gaseous SbH2(SiMe3), name: dihydrido(trimethylsilyl)antimony by CCSD(T)//ωB97X-D3(BJ) (remark: not checked against measurements) → vertical IE 8.53 eV, adiabatic ionisation energy 7.89 eV
gaseous Rh(allyl), name: (allyl)rhodium by ωB97M-V//ωB97X-D3(BJ) (remark: not checked against measurements) → vertical IE 6.93 eV, adiabatic ionisation energy 6.83 eV, electron affinity at the fixed neutral geometry 0.08 eV
gaseous 1,4-C6H4F2, name: 1,4-difluorobenzene by ωB97M-V//ωB97X-D3(BJ) → vertical IE 9.24 eV, adiabatic ionisation energy 8.94 eV
gaseous WCl5(C2H4), name: pentachloro(ethylene)tungsten by PBE0-D3(BJ)//ωB97X-D3(BJ) (remark: not checked against measurements) → vertical IE 8.45 eV, adiabatic ionisation energy 8.27 eV, electron affinity at the fixed neutral geometry 3.07 eV, electron affinity (adiabatic) 3.35 eV, VDE of the anion 3.62 eV
gaseous PtF, name: platinum monofluoride by ωB97M-V//ωB97X-D3(BJ) (remark: not checked against measurements; includes a large, rough spin-orbit shift) → vertical IE 9.96 eV
gaseous SbH2Cl, name: chlorodihydridoantimony by PBE0-D3(BJ)//ωB97X-D3(BJ) (remark: not checked against measurements) → vertical IE 9.85 eV, adiabatic ionization energy (rearranged cation) 9.14 eV, electron affinity at the fixed neutral geometry 0.16 eV, electron affinity (adiabatic) 0.97 eV, VDE of the anion 1.96 eV
gaseous Co(CO)2(NO)(NH3), name: amminedicarbonyl(nitrosyl)cobalt by r2SCAN-D4//ωB97X-D3(BJ) (remark: not checked against measurements) → vertical IE 7.55 eV, adiabatic ionisation energy 7.39 eV
gaseous VOBr3, name: tribromooxovanadium by ωB97M-V//ωB97X-D3(BJ) (remark: not checked against measurements) → vertical IE 10.71 eV, adiabatic ionisation energy 10.56 eV
gaseous TiMeCl2, name: dichloro(methyl)titanium by PBE0-D3(BJ)//ωB97X-D3(BJ) (remark: not checked against measurements) → vertical IE 8.63 eV, adiabatic ionisation energy 8.25 eV, electron affinity at the fixed neutral geometry 1.16 eV, electron affinity (adiabatic) 1.51 eV, VDE of the anion 1.94 eV
gaseous Mo(NH2), name: amidomolybdenum by ωB97M-V//ωB97X-D3(BJ) (remark: not checked against measurements; a structure keeps a stray imaginary mode) → vertical IE 6.81 eV, adiabatic ionisation energy 6.75 eV, electron affinity at the fixed neutral geometry 0.57 eV, electron affinity (adiabatic) 0.61 eV
gaseous Te(iPr), name: isopropyltellurium by CCSD(T)//ωB97X-D3(BJ) (remark: not checked against measurements; a structure keeps a stray imaginary mode) → vertical IE 8.11 eV, adiabatic ionisation energy 8.09 eV, electron affinity at the fixed neutral geometry 1.73 eV, electron affinity (adiabatic) 1.78 eV
gaseous nBuNH2, name: butylamine by PBE0-D3(BJ)//ωB97X-D3(BJ) → vertical IE 9.05 eV, adiabatic ionisation energy 8.35 eV